SnSiO4 (C2), +1.5% biaxial strain in the (100) plane
functional: PBE
mean electron effective mass: 0.63 m_e

Ga4Se3S (P3m1), +1.2% shear strain between [11-20] and [0001]
functional: rev-vdW-DF2
mean electron effective mass: 0.13 m_e

cubic perovskite AlLaO₃, (111) plane strained biaxially by +4.5%, remaining dimensions unchanged
functional: PBE
mean electron effective mass: 0.66 m_e

orthorhombic S₂Si (#72), under 2 GPa pressure
functional: PBE+D3(BJ)
mean electron effective mass: 0.72 m_e

Cl₆KNb (#119)
functional: MS2
remark: doubtful
mean electron effective mass: 1.69 m_e

cotunnite (PbCl2) (Pnma), +3.6% biaxial strain in the (010) plane
functional: PBEsol
remark: doubtful: the k-points may have missed a band edge, or a crossing of bands
mean electron effective mass: 0.97 m_e

spinel MnO₄Rh₂, sheared by +2.25% between the [001] and [110] axes
functional: PBE
remark: doubtful
mean electron effective mass: 0.66 m_e

Ba2ZrTiO6 (P4/mmm)
functional: PBE
mean electron effective mass: 0.64 m_e

GeSb₂Sc₂Se₇ (#164), (0001) in-plane biaxial strain of -0.75%
functional: rev-vdW-DF2
remark: doubtful
mean electron effective mass: 0.30 m_e

Ge6SeTe5 (Cm)
functional: WC
mean electron effective mass: 0.25 m_e

SnSi4C5 (P3m1)
functional: PBE+D2
mean electron effective mass: 0.36 m_e

ordered Mg₀.₂₅Zn₀.₇₅O (#156), -1.6% strain applied along the [11̄00] axis
functional: LDA
mean electron effective mass: 0.21 m_e

Ba₂H₃NO₆ (#189), -1% strain applied along the [0001] axis
functional: PBEsol
mean electron effective mass: 3.27 m_e

Ga3AlP3As (Cm)
functional: PBE+D3
mean electron effective mass: 0.12 m_e

NNaO₂ (#44), +2% strain applied along the [010] axis
functional: SCAN
mean electron effective mass: 3.07 m_e

MgZn2O3 (P3m1)
functional: PBE
mean electron effective mass: 0.22 m_e